Task: estimate the r2SCAN+rVV10 result for ZB indium(III) arsenide.
Answer: magnetic moment 0.00 μB/atom

Task: estimate the HSE result for LiSr3OsO6 in C2/c.
Answer: theoretical band gap 2.78 eV

Q: What does r2SCAN+rVV10 give for Sb2SiTe5 in P-1?
A: The volume is 32.6 Å³/atom.

Q: What does r2SCAN+U give for ZrTiO3 in Ibca?
A: The magnetic moment is 0.00 μB/atom.